We ran r²SCAN+rVV10 on amorphous Si94Ca6 oxynitride with 80% N (remark: a learned potential made the glass) and found that its mean Born charge (Ca) is 2.47 e, its mean Born charge (N) is -2.38 e, its mean Born charge (O) is -2.03 e and its mean Born charge (Si) is 3.25 e.
We ran r²SCAN+rVV10 on non-crystalline (Ta2O5)0.426(Ga2O3)0.213(ZnO)0.361 (remark: a learned potential made the glass) and found that its mean Born charge (Ga) is 3.24 e, its mean Born charge (O) is -2.30 e, its mean Born charge (Ta) is 5.87 e and its mean Born charge (Zn) is 2.29 e.
We ran r²SCAN+rVV10 on non-crystalline (SiO2)0.549(Al2O3)0.203(B2O3)0.105(MgO)0.144 (remark: a learned potential made the glass) and found that its mean Born charge (Al) is 2.75 e, its mean Born charge (B) is 2.16 e, its mean Born charge (Mg) is 2.07 e, its mean Born charge (O) is -1.66 e and its mean Born charge (Si) is 3.17 e.
When amorphous Al61Si25B14 oxide is calculated with r²SCAN+rVV10 (remark: a learned potential made the glass), the mean Born charge (Al) is 2.75 e, the mean Born charge (B) is 2.21 e, the mean Born charge (O) is -1.71 e and the mean Born charge (Si) is 3.17 e.
When non-crystalline (TiO2)0.571(SiO2)0.33(La2O3)0.099 is calculated with r²SCAN+rVV10 (remark: a learned potential made the glass), the mean Born charge (La) is 4.33 e, the mean Born charge (O) is -2.26 e, the mean Born charge (Si) is 3.69 e and the mean Born charge (Ti) is 4.67 e.
When non-crystalline Si0.81Y0.14Al0.05O1.41N0.33 is calculated with r²SCAN+rVV10 (remark: a learned potential made the glass), the mean Born charge (Al) is 2.63 e, the mean Born charge (N) is -2.14 e, the mean Born charge (O) is -1.80 e, the mean Born charge (Si) is 3.23 e and the mean Born charge (Y) is 3.51 e.
We ran r²SCAN+rVV10 on non-crystalline (Al2O3)0.573(SiO2)0.291(La2O3)0.137 (remark: a learned potential made the glass) and found that its mean Born charge (Al) is 2.73 e, its mean Born charge (La) is 3.95 e, its mean Born charge (O) is -1.89 e and its mean Born charge (Si) is 3.14 e.
When non-crystalline Si0.66Zr0.19La0.15O1.5N0.29 is calculated with r²SCAN+rVV10 (remark: a learned potential made the glass), the mean Born charge (La) is 4.05 e, the mean Born charge (N) is -2.38 e, the mean Born charge (O) is -2.00 e, the mean Born charge (Si) is 3.34 e and the mean Born charge (Zr) is 4.59 e.
When non-crystalline (SiO2)0.714(B2O3)0.19(ZrO2)0.095 is calculated with r²SCAN+rVV10 (remark: a learned potential made the glass), the mean Born charge (B) is 2.27 e, the mean Born charge (O) is -1.65 e, the mean Born charge (Si) is 3.29 e and the mean Born charge (Zr) is 4.13 e.
We ran r²SCAN+rVV10 on non-crystalline HfO2–SiO2 (53 mol% HfO2, 47 mol% SiO2) (remark: a learned potential made the glass) and found that its mean Born charge (Hf) is 4.69 e, its mean Born charge (O) is -2.05 e and its mean Born charge (Si) is 3.46 e.
When non-crystalline Si76H24 (density 2.041 g/cm³) is calculated with r²SCAN+rVV10 (remark: a learned potential made the glass), the mean Born charge (H) is -0.61 e and the mean Born charge (Si) is 0.19 e.
We ran r²SCAN+rVV10 on non-crystalline (SiO2)0.667(La2O3)0.22(B2O3)0.113 (remark: a learned potential made the glass) and found that its mean Born charge (B) is 2.24 e, its mean Born charge (La) is 3.99 e, its mean Born charge (O) is -1.89 e and its mean Born charge (Si) is 3.24 e.
When amorphous Si56N44 at 2.637 g/cm³ is calculated with r²SCAN+rVV10 (remark: a learned potential made the glass), the mean Born charge (N) is -2.88 e and the mean Born charge (Si) is 2.26 e.
When non-crystalline Si0.87Mg0.13O0.61N0.84 is calculated with r²SCAN+rVV10 (remark: a learned potential made the glass), the mean Born charge (Mg) is 2.09 e, the mean Born charge (N) is -2.24 e, the mean Born charge (O) is -1.91 e and the mean Born charge (Si) is 3.21 e.
We ran r²SCAN+rVV10 on non-crystalline Si0.75Al0.25O0.77N0.74 (remark: a learned potential made the glass) and found that its mean Born charge (Al) is 2.74 e, its mean Born charge (N) is -2.22 e, its mean Born charge (O) is -1.89 e and its mean Born charge (Si) is 3.20 e.
When amorphous Si50Al35Sr15 oxynitride with 11% N is calculated with r²SCAN+rVV10 (remark: a learned potential made the glass), the mean Born charge (Al) is 2.66 e, the mean Born charge (N) is -2.02 e, the mean Born charge (O) is -1.75 e, the mean Born charge (Si) is 3.08 e and the mean Born charge (Sr) is 2.45 e.
We ran r²SCAN+rVV10 on non-crystalline Sn5Ge26Se69 (at.%) (remark: a learned potential made the glass) and found that its mean Born charge (Ge) is 2.42 e, its mean Born charge (Se) is -1.11 e and its mean Born charge (Sn) is 2.75 e.
When amorphous Si52La29Zr19 oxynitride with 35% N is calculated with r²SCAN+rVV10 (remark: a learned potential made the glass), the mean Born charge (La) is 4.14 e, the mean Born charge (N) is -2.65 e, the mean Born charge (O) is -2.24 e, the mean Born charge (Si) is 3.23 e and the mean Born charge (Zr) is 4.59 e.
When non-crystalline (ZnO)0.454(SiO2)0.309(WO3)0.206(In2O3)0.031 is calculated with r²SCAN+rVV10 (remark: a learned potential made the glass), the mean Born charge (In) is 3.51 e, the mean Born charge (O) is -1.80 e, the mean Born charge (Si) is 3.31 e, the mean Born charge (W) is 4.75 e and the mean Born charge (Zn) is 2.22 e.
When non-crystalline Si0.83La0.1Al0.07O0.56N0.91 is calculated with r²SCAN+rVV10 (remark: a learned potential made the glass), the mean Born charge (Al) is 2.76 e, the mean Born charge (La) is 3.96 e, the mean Born charge (N) is -2.38 e, the mean Born charge (O) is -2.00 e and the mean Born charge (Si) is 3.23 e.
We ran r²SCAN+rVV10 on non-crystalline (SnO2)0.513(GeO2)0.287(WO3)0.174(Al2O3)0.026 (remark: a learned potential made the glass) and found that its mean Born charge (Al) is 3.24 e, its mean Born charge (Ge) is 3.56 e, its mean Born charge (O) is -1.95 e, its mean Born charge (Sn) is 4.22 e and its mean Born charge (W) is 5.23 e.
When amorphous Ti22Te78 oxide is calculated with r²SCAN+rVV10 (remark: a learned potential made the glass), the mean Born charge (O) is -2.34 e, the mean Born charge (Te) is 4.54 e and the mean Born charge (Ti) is 5.27 e.
We ran r²SCAN+rVV10 on non-crystalline (SiO2)0.936(K2O)0.064 (remark: a learned potential made the glass; the cells have voids) and found that its mean Born charge (K) is 1.17 e, its mean Born charge (O) is -1.60 e and its mean Born charge (Si) is 3.14 e.
We ran r²SCAN+rVV10 on non-crystalline (BaO)0.436(Al2O3)0.212(HfO2)0.352 (remark: a learned potential made the glass) and found that its mean Born charge (Al) is 2.62 e, its mean Born charge (Ba) is 2.68 e, its mean Born charge (Hf) is 4.32 e and its mean Born charge (O) is -2.14 e.